Calculated properties

| Compound | Space group | Functional | Result |
|---|---|---|---|
| intermetallic La4RuRh | C2/c | DFT (r2SCAN) | electrons per atom (filled shells, Rh 4d) 8.3; band centre from the Fermi level (filled shells, Rh 4d) -2.78 eV |
| ordered AgTe0.5S0.5 | Cm | r2SCAN+rVV10 | electrons per atom (filled shells, Ag 4d) 9.8; band centre from the valence band top (filled shells, Ag 4d) -4.08 eV; electrons per atom (filled shells, Te 5s) 1.9; band centre from the valence band top (filled shells, Te 5s) -11.29 eV; electrons per atom (filled shells, Te 5p) 4.2; band centre from the valence band top (filled shells, Te 5p) -3.09 eV |
| Ca3LaRhO6 | R-3c | DFT (r2SCAN) | electrons per atom (filled shells, La 5d) 1.4; band centre from the valence band top (filled shells, La 5d) -3.65 eV; electrons per atom (filled shells, La 4f) 0.3; band centre from the valence band top (filled shells, La 4f) -2.56 eV; electrons per atom (filled shells, Rh 4d) 7.3; band centre from the valence band top (filled shells, Rh 4d) -2.71 eV |
| intermetallic Ga5Sn2 | C2/m | DFT (r2SCAN) | electrons per atom (filled shells, Ga 4s) 1.1; band centre from the Fermi level (filled shells, Ga 4s) -6.14 eV; electrons per atom (filled shells, Ga 4p) 2.0; band centre from the Fermi level (filled shells, Ga 4p) -3.81 eV; electrons per atom (filled shells, Sn 5s) 1.5; band centre from the Fermi level (filled shells, Sn 5s) -6.53 eV |
| TbRh3C | Pm-3m | DFT (r2SCAN) | electrons per atom (filled shells, Tb 5d) 2.0; band centre from the Fermi level (filled shells, Tb 5d) -3.35 eV; electrons per atom (filled shells, Rh 4d) 8.1; band centre from the Fermi level (filled shells, Rh 4d) -2.99 eV; electrons per atom (filled shells, C 2p) 3.1; band centre from the Fermi level (filled shells, C 2p) -5.97 eV |
| C13H13ClN4O6 | P-1 | r2SCAN+rVV10 | electrons per atom (filled shells, N 2p) 3.2; band centre from the valence band top (filled shells, N 2p) -5.14 eV; electrons per atom (filled shells, Cl 3p) 1.4; band centre from the valence band top (filled shells, Cl 3p) -7.82 eV |
| Cu2MnSnTe2Se2 | C2 | r2SCAN+rVV10 | electrons per atom (filled shells, Cu 3d) 9.8; band centre from the valence band top (filled shells, Cu 3d) -2.15 eV; electrons per atom (filled shells, Mn 3d) 5.3; band centre from the valence band top (filled shells, Mn 3d) -3.50 eV; electrons per atom (filled shells, Sn 5s) 1.4; band centre from the valence band top (filled shells, Sn 5s) -8.31 eV |
| AlSnIrO6 (aluminum tin iridium oxide) | P-31c | DFT (r2SCAN) | electrons per atom (filled shells, Ir 5d) 6.4; band centre from the valence band top (filled shells, Ir 5d) -4.21 eV; electrons per atom (filled shells, O 2p) 5.0; band centre from the valence band top (filled shells, O 2p) -4.18 eV |
| YMnGe (yttrium manganese germanide) | P4/nmm | DFT (r2SCAN) | electrons per atom (filled shells, Y 4d) 2.1; band centre from the Fermi level (filled shells, Y 4d) -2.14 eV; electrons per atom (filled shells, Mn 3d) 5.5; band centre from the Fermi level (filled shells, Mn 3d) -3.41 eV; electrons per atom (filled shells, Ge 4s) 1.4; band centre from the Fermi level (filled shells, Ge 4s) -9.09 eV |
| intermetallic Ta3Mn4Ga | P4/mmm | DFT (r2SCAN) | electrons per atom (filled shells, Ta 5d) 4.0; band centre from the Fermi level (filled shells, Ta 5d) -2.81 eV; electrons per atom (filled shells, Mn 3d) 5.8; band centre from the Fermi level (filled shells, Mn 3d) -2.41 eV; electrons per atom (filled shells, Ga 4s) 1.2; band centre from the Fermi level (filled shells, Ga 4s) -7.29 eV |
| Na2Mn3Br6Cl2 | R-3m | r2SCAN+U+rVV10 | electrons per atom (filled shells, Mn 3d) 5.2; band centre from the valence band top (filled shells, Mn 3d) -3.18 eV; electrons per atom (filled shells, Br 4p) 5.6; band centre from the valence band top (filled shells, Br 4p) -1.96 eV; electrons per atom (filled shells, Cl 3p) 5.6; band centre from the valence band top (filled shells, Cl 3p) -2.85 eV |
| Rb4Pd3Br10 (rubidium palladium bromide) | I4/mmm | r2SCAN+rVV10 | electrons per atom (filled shells, Rb 4p) 6.0; band centre from the Fermi level (filled shells, Rb 4p) -10.26 eV; electrons per atom (filled shells, Pd 4d) 8.9; band centre from the Fermi level (filled shells, Pd 4d) -2.54 eV; electrons per atom (filled shells, Br 4p) 5.5; band centre from the Fermi level (filled shells, Br 4p) -2.58 eV |